Computed values

Calculations on monoclinic W17O47 (P2/m) with r²SCAN+U yield a net spin moment (with spin-orbit coupling) of 1.44 μB per formula unit.